{"compound": "an O vacancy near the interface of amorphous SiO2 on β-Ga2O3(-201)", "system": "1.0 Å into the β-Ga2O3 from interface 1, at a site bonded to 3 Ga", "method": "HSE", "remark": "one site in one model; a metastable level; this method missed its lab check", "E(+1/0) − EV, with EV of amorphous SiO2 [eV]": 3.12, "conduction band minimum of amorphous SiO2 minus the (+1/0) charge transition level [eV]": 4.35}
{"compound": "vacant O site near the interface of orthorhombic-phase HfO2(100) on amorphous SiO2", "system": "5.7 Å into the orthorhombic HfO2 from interface 2, at a site bonded to 3 Hf", "method": "HSE", "remark": "one site in one model; a metastable level; this method missed its lab check", "E(-1/-2) − EV, with EV of amorphous SiO2 [eV]": 5.68, "conduction band minimum of amorphous SiO2 minus the (-1/-2) charge transition level [eV]": 1.79}
{"compound": "a Si vacancy near the interface of SiO2 on 4H-SiC(1-100)", "system": "1.1 Å into the 4H-SiC from interface 2, at a site bonded to 3 C + 1 O", "method": "HSE", "remark": "one site in one model; the defect moves or rebonds away from this site; this method missed its lab check", "E(+1/0) − EV, with EV of amorphous SiO2 [eV]": 4.30, "conduction band minimum of amorphous SiO2 minus the (+1/0) charge transition level [eV]": 3.17}
{"compound": "oxygen vacancy near the interface of germanium (001) with SiO2", "system": "0.4 Å into the Ge from interface 2, at a site bonded to 2 Ge", "method": "HSE", "remark": "one site in one model; one charge is only metastable; this method missed its lab check", "E(0/-2) − EV, with EV of amorphous SiO2 [eV]": 4.91, "conduction band minimum of amorphous SiO2 minus the (0/-2) charge transition level [eV]": 2.56}
{"compound": "silicon on the aluminum site near the interface of a-Al2O3 on a-SiO2", "system": "4.9 Å into the amorphous Al2O3 from interface 2, at a site bonded to 5 O", "method": "HSE", "remark": "one site in one model; a metastable level; the glass itself may hold the carrier; includes a wider rearrangement of the stack; this method missed its lab check", "E(+1/0) − EV, with EV of amorphous SiO2 [eV]": 5.67, "conduction band minimum of amorphous SiO2 minus the (+1/0) charge transition level [eV]": 1.80}
{"compound": "O vacancy near the interface of SiO2 on the polar faces of Al0.25Ga0.75N", "system": "1.8 Å into the amorphous SiO2 from interface 2, the N face, (000-1), of Al0.25Ga0.75N against SiO2, at a site bonded to 1 Ga + 1 Si", "method": "HSE", "remark": "one site in one model; a metastable level; the defect moves or rebonds away from this site; not converged with the cell's size; this method missed its lab check", "E(+1/0) − EV, with EV of amorphous SiO2 [eV]": 2.22, "conduction band minimum of amorphous SiO2 minus the (+1/0) charge transition level [eV]": 5.26}
{"compound": "gallium vacancy near the interface of SiO2 with the (1-100) surface of GaN", "system": "6.3 Å into the GaN from interface 1, at a site bonded to 4 N", "method": "HSE", "remark": "one site in one model; the defect moves or rebonds away from this site; this method missed its lab check", "E(+3/0) − EV, with EV of amorphous SiO2 [eV]": 1.76, "conduction band minimum of amorphous SiO2 minus the (+3/0) charge transition level [eV]": 5.72}
{"compound": "near-interface V_Si in a SiO2/Si0.75Ge0.25(110) stack (Si0.75Ge0.25 strained to Si)", "system": "6.5 Å into the Si0.75Ge0.25 from interface 2, at a site bonded to 2 Ge + 2 Si", "method": "HSE", "remark": "one site in one model; one charge is only metastable; this method missed its lab check", "E(+1/0) − EV, with EV of amorphous SiO2 [eV]": 3.59, "conduction band minimum of amorphous SiO2 minus the (+1/0) charge transition level [eV]": 3.88}